## hcp Ru(0001) surface with a single O adatom per surface supercell, surface area per cell: 101 Å²
r2SCAN results
avg. Ru-O bond length, deposit–substrate: 1.99 Å